B3LYP-D4/C-PCM with no outer waters predicts that [Hg(CH2N5)2(H2O)2] in water (distorted seesaw, singlet, ligand bound by 2 ring N; ligand, in any protonation state: 5-aminotetrazolate) has a maximum harmonic vibrational wavenumber of 3823 1/cm.

B3LYP-D4/C-PCM with no outer waters predicts that the aqueous [Sc(HSO4)(H2O)6]²⁺ ion (capped octahedral, singlet, ligand bound by 1 sulfuryl O, protonated at sulfuryl O; ligand, in any protonation state: sulfate) has a maximum harmonic vibrational wavenumber of 3820 1/cm.

B3LYP-D4/C-PCM with no outer waters predicts that aqueous [In(C10H13N2O8)(H2O)] (capped trigonal prismatic, singlet, ligand bound by 2 amine N and 4 carboxyl O, protonated at carboxyl O; ligand, in any protonation state: ethylenediaminetetraacetate) has a maximum harmonic vibrational wavenumber of 3810 1/cm.